1. Sr₂Hf₃O₈ (No. 12): PBE0 volume 15.2 Å³ per atom